Calculated properties

harmonic transition-state theory on r²SCAN+rVV10//rev-vdW-DF2 run on dissociation of adsorbed MoHO2Cl into adsorbed MoO2Cl and H on Mo(110) (remark: the same calculation in rev-vdW-DF2 missed its lab check on barriers; the barrier may be too low, as DFT didn't follow the whole path) finished: log10(kf/s⁻¹) at 200 °C = 8.4, log10(kf/s⁻¹) at 300 °C = 9.2, log10(kf/s⁻¹) at 400 °C = 9.7, log10 of the reverse rate constant in s⁻¹ at 300 °C, per site at unit coverages = 7.1
harmonic transition-state theory on r²SCAN+rVV10//rev-vdW-DF2 run on reaction Ru(cod)(CO)2* → Ru(CO)2* + cod* on Ru(0001), cod: 1,5-cyclooctadiene (remark: the same calculation in rev-vdW-DF2 missed its lab check on barriers; a much lower path may exist; DFT didn't follow the whole path; the saddle is mainly another motion than the bond's breaking) finished: log10(kf/s⁻¹) at 200 °C = -4.3, log10(kf/s⁻¹) at 300 °C = -1.1, log10(kf/s⁻¹) at 400 °C = 1.3, log10 of the reverse rate constant in s⁻¹ at 300 °C, per site at unit coverages = -4.5